Calculated properties

| Formula | Symmetry | Case | Functional | Remark | Result |
|---|---|---|---|---|---|
| Pd5Ag2 | C2/c | lead atom occupying a silver lattice site, doped with 12.5% lead | GGA-PBEsol | - | near-Fermi-level density of states (DOS, window half-width ≈ 0.4 eV) 1.217 states/eV per atom |
| Hf6TiC7 | R-3m | neutral C vacancy (site 1 of 4), 42-atom cell | optB88-vdW | - | near-Fermi-level density of states (DOS, window half-width ≈ 0.4 eV) 0.172 states/eV per atom |
| PtNi5Al6 | P4/mmm | neutral nickel vacancy (site 3 of 3), supercell size: 48 atoms | v2-sregTM | - | near-Fermi-level density of states (DOS, window half-width ≈ 0.4 eV) 0.419 states/eV per atom |
| GeSi11C2 | Cm | neutral carbon vacancy (site 1 of 2), supercell size: 28 atoms | MS-PBEl | doubtful: a label or description may not fit the structure that was computed | near-Fermi-level density of states (DOS, window half-width ≈ 0.4 eV) 0.131 states/eV per atom |
| HfSi2 | C2/c | Gd substituting for Hf, 1 in 10 | HSE06 hybrid DFT | - | near-Fermi-level density of states (DOS, window half-width ≈ 0.4 eV) 0.182 states/eV per atom; spin polarization around the Fermi energy -0.48 %; net spin magnetisation per cell 7.041 μB; maximum local spin moment 7.078 μB |
| ScCu4P2 | P42/mnm | - | r2SCAN meta-GGA | - | near-Fermi-level density of states (DOS, window half-width ≈ 0.4 eV) 0.246 states/eV per atom |
| Fe3Co4Al | P4/mmm | manganese atom occupying a cobalt lattice site, on 1 of 16 sublattice sites | r2SCAN meta-GGA | - | near-Fermi-level density of states (DOS, window half-width ≈ 0.4 eV) 0.317 states/eV per atom; spin polarization around the Fermi energy 2.17 %; net spin magnetisation per cell 59.39 μB; maximum local spin moment 2.978 μB |
| NiAs-type AlP | P63/mmc | Ir substituting for Al, 2.78% Ir | r2SCAN meta-GGA | doubtful | near-Fermi-level density of states (DOS, window half-width ≈ 0.4 eV) 0.164 states/eV per atom |
| Ta2NbSb | P42/mmc | molybdenum atom occupying a niobium lattice site, on 1 of 8 sublattice sites | r2SCAN meta-GGA | - | near-Fermi-level density of states (DOS, window half-width ≈ 0.4 eV) 0.428 states/eV per atom |
| UFeGa5 | P4/mmm | neutral gallium antisite on the iron site, supercell size: 28 atoms | GGA-PBEsol | doubtful: the run may have ended in a false, metastable or unconverged electronic or spin state | near-Fermi-level density of states (DOS, window half-width ≈ 0.4 eV) 1.009 states/eV per atom; spin polarization around the Fermi energy 2.24 %; net spin magnetisation per cell 0.218 μB; maximum local spin moment 0.071 μB |
| Sr6AuN | C2/m | - | GGA-PBEsol | - | near-Fermi-level density of states (DOS, window half-width ≈ 0.4 eV) 0.778 states/eV per atom |
| CoCuSnBi | P3m1 | neutral Bi interstitial, 36-atom cell | GGA-PBEsol | - | near-Fermi-level density of states (DOS, window half-width ≈ 0.4 eV) 0.596 states/eV per atom |